AlCaLiN2 in P2_1/c was studied in DFT (r2SCAN), where its lattice thermal conductivity in its best direction at 300 K by the Boltzmann equation in r2SCAN equals 10.82 W/(m K).
Hg2GeSiP4 in I-4 was studied in DFT (r2SCAN), where its lattice thermal conductivity in its best direction at 300 K by the Boltzmann equation in r2SCAN equals 2.63 W/(m K).
Ag2InAlTe4 in I-4 was studied in r2SCAN+rVV10, where its lattice thermal conductivity in its best direction at 300 K by the Boltzmann equation in r2SCAN equals 1.48 W/(m K).
Sn2MgO5 in Cc (temperature: 300) was studied in DFT (r2SCAN), where its lattice thermal conductivity in its best direction at 300 K by the Boltzmann equation in r2SCAN equals 10.59 W/(m K), its mean lattice thermal conductivity with one isotope of each element at 300 K by the Boltzmann equation in r2SCAN equals 9.70 W/(m K), its share of the heat-carrying phonons' scattering that is by four-phonon collisions at 300 K by the Boltzmann equation in r2SCAN equals 5.5 %, its free path beyond which half of the heat is carried at 300 K by the Boltzmann equation in r2SCAN equals 64.2 nm, its lattice thermal conductivity along a at 300 K by the Boltzmann equation in r2SCAN equals 8.71 W/(m K) and its lattice thermal conductivity along b at 300 K by the Boltzmann equation in r2SCAN equals 9.51 W/(m K).